Calculated properties

| Crystal | Space group | Theory | Result |
|---|---|---|---|
| BiAsO3 | P21/c | HSE06+D3 | calculated minimum direct band gap 4.10 eV; ρ_calc 7.54 g/cm^3 |
| LiCuO | I4/mmm | DD-r2SCANH with spin-orbit coupling | calculated band gap Eg 2.69 eV |
| NaCuTe | P4/nmm | hybrid DFT (HSE06) | net spin moment 0.00 Bohr magnetons per atom |
| orthorhombic NaScTi2O6 | Pmc2_1 | PBE0 | calculated band gap Eg 5.26 eV |